DFT results

crystal  case  method  length of the new Si-Si bond in the product [Å]  length of the new Si-H bond in the product [Å]
stepped H-covered Si(001)-(2×1) with SB steps of the rebonded type  reaction Si3H8(g) + H* → Si2H5* + SiH4(g) (exchange with a surface group; the molecule's Si atom gives one of its own H atoms to the leaving group, and takes the surface's) at a surface Si atom that is rebonded to a step, 4.73 nm² surface cell  r2SCAN+rVV10  2.34  1.49